transition-state theory on optB88-vdW//r2SCAN+rVV10 (no better than guessing on published processes) predicts that the initial uptake of tetrakis(dimethylamido)hafnium after the inhibitor thiophene (100 Pa; a layer with a one-molecule gap in each cell wherever it stays) on bare W(110) versus amorphous Si3N4 with 4.3 NH2 and 4.3 NH per nm² (precursor at 10 Pa) (remark: r2SCAN+rVV10 missed its lab check on sticking probabilities; first steps on ideal surfaces, not a film's selectivity; one patch of a glass that a learned potential made; the slab has a lower form; this approach missed its lab check on selectivity; uptake on W(110) is rough) has a lg of the substrate-to-substrate uptake rate ratio, W(110) divided by Si$_3$N$_4$, T = 150 °C of -4.0, a lg of the substrate-to-substrate uptake rate ratio, W(110) divided by Si$_3$N$_4$, T = 250 °C of -3.6 and a lg of the substrate-to-substrate uptake rate ratio, W(110) divided by Si$_3$N$_4$, T = 350 °C of -3.0.